Computed values

InGaZnO4 in a low-density amorphous state at 5.24 g/cm³, Ga atom (bonded to 4 O; 3.58 Å from the defect) at an O vacancy holding two H (charge +2; as one H on metal and a hydroxyl; the missing O was bonded to 2 Ga and 1 Zn; nearest metals Ga at 1.9 Å, Ga at 1.9 Å, Zn at 2.6 Å, In at 3.6 Å and Ga at 3.8 Å)
functional: LAK on r2SCAN geometries
remark: such values missed their lab check; a learned potential made the glass
NQCC C_Q for Ga-71: -20.4 MHz